Calculated properties

SnPtSe4 (P-3m1) by GGA-PBE → electronic density of states near the Fermi level (within about 0.4 eV) 0.218 states/eV per atom
Si$_6$GeC$_2$Sn$_3$ (Cm) by r2SCAN meta-GGA (remark: doubtful) → electronic density of states near the Fermi level (within about 0.4 eV) 0.277 states/eV per atom
TaMoCN (P3m1) by PW91 → electronic density of states near the Fermi level (within about 0.4 eV) 0.347 states/eV per atom
CoFe2O4 (Fd-3m) by GGA-PBEsol (remark: doubtful) → electronic density of states near the Fermi level (within about 0.4 eV) 0.809 states/eV per atom, spin polarization around the Fermi energy -91.66 %